Computed values

formula & space group & case & functional & remark & result \\
\hline
Sr2CaCoS6 & P21/c & - & r2SCAN & - & magnetization M 0.10 μB/atom \\
PbCd6Te7 & R3m & - & PBEsol & - & cell parameter a 4.609 angstrom; unit-cell parameter c 81.81 angstrom; volumetric mass density 5.874 g/cm3; average nearest-neighbor distance 2.834 angstrom \\
Au3Pd4V & Fmmm & -3% biaxial strain in (001), no Poisson relaxation & PBEsol & doubtful & strain energy per atom 39.74 meV/atom \\
ordered AlTa0.75Nb0.25O4 & C2 & - & PBEsol & - & enthalpy of formation -2.98 eV/atom \\
Mg5Y3 & I4/mmm & - & r2SCAN & - & enthalpy of formation -0.11 eV/atom \\
BiGa2Ir4Nb4Sb & I-4 & [110], [001] shear strain component = +4.5% & vdW-DF2 & - & calculated direct gap Eg,dir 0.268 eV \\
Ti5Ta4Pt & P4/mmm & - & MACE-MPA-0 (machine-learned potential) & without LO-TO splitting & highest phonon wavenumber at q = 0 (without LO–TO splitting) 242 cm^-1 \\
Ba2CaN2 & I4/mmm & - & WC & - & N(E) within ~0.2 eV of EF 0.856 states/eV per atom \\
Mn2NbW & P4/mmm & P4/mmm ordered phase, 33% dissimilar pairs & EV93 & - & N(E) within ~0.4 eV of EF 1.098 states/eV per atom \\
Ag2MnO6S & R3 & - & PBE0-1/3 & - & calculated energy gap 4.26 eV \\
LiSnCl3 & Pm & - & HSE06 & - & volumetric mass density 2.634 g/cm3; average nearest-neighbor distance 2.416 angstrom; cell parameter a 5.742 angstrom; unit-cell edge length b 4.229 angstrom; unit-cell parameter c 6.171 angstrom; interaxial angle β in the conventional cell 102.6 ° \\
Ba3MoO6 & C2/m & - & PBEsol & - & volume per atom 16.5 Å³/atom \\